With BEEF-vdW on rev-vdW-DF2 geometries, we obtain for an ordered monolayer of the thiol C12H26S (R-SH → RS* + ½ H2, R = dodecyl) on pristine Ti(0001) (Γ = 3.85 molecules nm⁻², 2/cell) (remark: not checked against measurements; r2SCAN+rVV10's magnetism here may be an artefact) a bare-substrate work function of 4.53 eV.